First-principles data

TaSnSe2 (space group P-6m2), (11-20) surface, 5.1 Å film by HSE06 hybrid DFT => work function 4.77 eV
BiSbSeTe₂, Ge incorporated on the Sb sublattice (Ge_Sb) in a sheet, 1 out of 7 by GGA-PBEsol (remark: doubtful) => work function 5.11 eV
Ta3Ag2, (110) film, about 7 Å thick, with Au for the outermost Ag by HSE12s => work function 4.76 eV
intermetallic V₃W₃Mo₂ (space group No. 71), (010) surface, d_slab = 6.5 Å by r2SCAN meta-GGA => work function 4.83 eV